First-principles data

* Y2S2Se (No. 71), (100) face, t_film = 12.0 Å: DFT (LDA) surface energy γ 1.16 J m⁻²
* LaYGa2Al2 (No. 164), (11-20) face, t_film = 8.6 Å: rMS-RPBEl density of electronic states g(E) within roughly 0.2 eV on either side of the Fermi level 0.559 states/eV per atom
* Ta2WMo3N4 (P4mm), (110) surface, 4.2 Å film: DFT-PBEsol surface energy γ 2.16 J m⁻²
* Zr6C5 (No. 12), N replacing C (N(C)) (site 1 of 3), 1/15 substitution: DFT (r2SCAN) length of lattice vector a 5.779 angstrom, b-axis lattice constant 9.983 angstrom, unit cell dimension c 5.774 angstrom, average of the 6 shortest interatomic distances from the doping site 2.331 angstrom, ΔV/V (per-atom volumes) -0.502 %
* SrCaTe4 (No. 125), neutral Sr monovacancy (V(Sr)), 24-atom simulation cell, with respect to the elemental phases: PET-OMat-S (machine-learned potential) formation enthalpy 4.29 eV
* Y2Se3S (P1): DFT (r2SCAN) Debye temperature derived from elastic moduli 266.5 K
* Ba2TiRuO6 (No. 225): hybrid DFT (HSE06) magnetic moment 0.20 μ_B/atom
* Hf2TaAu (No. 123), (110) face, t_film = 9.5 Å: PET-MAD-S 1.6 (machine-learned potential) surface energy γ 1.96 J m⁻²
* Rh2PtSn (No. 123), neutral Rh monovacancy (V(Rh)), 32 atoms per supercell: DFT (r2SCAN) average nearest-neighbor outward relaxation at the defect site -0.021 angstrom, largest displacement of a host atom 0.093 angstrom
* HfPdSi (No. 157), neutral Pd on the Si site (Pd(Si)) (next to 3 Hf and 6 Pd), 27 atoms per supercell: DFT (r2SCAN) (remark: doubtful: the average over energy may be far from the value at the Fermi level itself, and can even change the other way) density of electronic states g(E) within roughly 0.4 eV on either side of the Fermi level 0.406 states/eV per atom
* AgCuNiSn (No. 40), (010) face, t_film = 8.9 Å: DFT-PBEsol work function Φ 4.45 eV
* Ga6PSb5 (No. 6), Ge replacing Ga (Ge(Ga)) (site 2 of 6), 1/12 substitution: DFT-PBEsol density of electronic states g(E) within roughly 0.4 eV on either side of the Fermi level 0.095 states/eV per atom
* Sr3Mg2Au3Sn (No. 38), (010) face, t_film = 13.5 Å: HSE12s density of electronic states g(E) within roughly 0.2 eV on either side of the Fermi level 0.557 states/eV per atom
* Sc3Ru2IrAl3 (No. 189), neutral Sc monovacancy (V(Sc)), 27-atom simulation cell, with respect to the elemental phases: hybrid DFT (HSE06) (remark: doubtful: it includes the strain energy of another functional's geometry) formation enthalpy 3.72 eV
* Ge3SiC4 (No. 187): HSE06+D3(BJ) computed maximum bandgap in the neighbourhood of the Fermi energy 2.278 eV, computed HOMO-LUMO gap 2.278 eV
* Zr2V3Mn (No. 166), Nb replacing Zr (Nb(Zr)), 1/8 substitution: HSEsol density of electronic states g(E) within roughly 0.4 eV on either side of the Fermi level 0.779 states/eV per atom